| Compound | System | Theory | Remark | Enthalpy of reaction at 298 K [kJ mol⁻¹] |
|---|---|---|---|---|
| gas-phase proton-transfer reaction SnH3(CH3) + H2 → SnH4 + CH4 | - | PBE0-D3(BJ)//ωB97X-D3(BJ) | - | -36.8 |
| Rh(Me-amd)(CO) + GeH4 → RhH(Me-amd)(GeH3)(CO) (oxidative addition, gas phase) | Me-amd: N,N'-dimethylacetamidinate | r²SCAN-D4//ωB97X-D3(BJ) | the same calculation in ωB97M-V missed its lab check on transition metals' reaction enthalpies | -172.3 |
| gas-phase reaction Ru(TMM)(CO)2 + SiHCl3 → RuH(SiCl3)(TMM)(CO)2 | tmm: trimethylenemethane | PW6B95-D3(BJ)//ωB97X-D3(BJ) | the same calculation in ωB97M-V missed its lab check on transition metals' reaction enthalpies; a species has a lower, rearranged form; the bond is only partly broken in the product | -119.2 |